1. CoPdAu<sub>2</sub>In in P3m1, #156: PBEsol+SOC (remark: not the ground state) D(E) averaged from about 0.2 eV below to about 0.2 eV above E<sub>F</sub> 1.061 states/eV per atom, largest local magnetic moment (spin contribution) 1.880 μ_B, largest absolute orbital contribution to an atom's magnetic moment 0.137 μ_B
2. VPd in Pmma, #51: WC D(E) averaged from about 0.2 eV below to about 0.2 eV above E<sub>F</sub> 1.222 states/eV per atom, ⟨v<sub>F</sub>⟩ 2.746 10⁵ m/s
3. V2Pt3 in I4/mmm: r2SCAN D(E) averaged from about 0.2 eV below to about 0.2 eV above E<sub>F</sub> 0.648 states/eV per atom
4. ScHfZnSn in P4mm, #99: PBEsol D(E) averaged from about 0.2 eV below to about 0.2 eV above E<sub>F</sub> 1.024 states/eV per atom, ⟨v<sub>F</sub>⟩ 2.510 10⁵ m/s, Hill-averaged shear modulus G<sub>H</sub> 34.23 GPa, Young's modulus E in the Hill approximation 91.36 GPa, stiffness matrix element C11 142.8 GPa, stiffness matrix element C12 56.65 GPa
5. Pt<sub>2</sub>AgCu<sub>3</sub> in P4/mmm, #123: PBEsol D(E) averaged from about 0.2 eV below to about 0.2 eV above E<sub>F</sub> 0.507 states/eV per atom, Hill-averaged shear modulus G<sub>H</sub> 64.09 GPa, Young's modulus E in the Hill approximation 172.8 GPa, stiffness matrix element C11 290.1 GPa, stiffness matrix element C12 126.2 GPa, stiffness matrix element C13 171.3 GPa
6. L21 Zr<sub>2</sub>TiAl: LDA D(E) averaged from about 0.2 eV below to about 0.2 eV above E<sub>F</sub> 1.466 states/eV per atom, ⟨v<sub>F</sub>⟩ 2.365 10⁵ m/s, DOS spin polarization near E<sub>F</sub> 4.59 %, largest local magnetic moment (spin contribution) 0.338 μ_B
7. In3Al2NAs4 in R3m, on the lattice of In3Al2NP4: PBEsol D(E) averaged from about 0.2 eV below to about 0.2 eV above E<sub>F</sub> 0.065 states/eV per atom
8. W<sub>3</sub>Cr<sub>5</sub> in P4/mmm, #123: r2SCAN D(E) averaged from about 0.2 eV below to about 0.2 eV above E<sub>F</sub> 0.555 states/eV per atom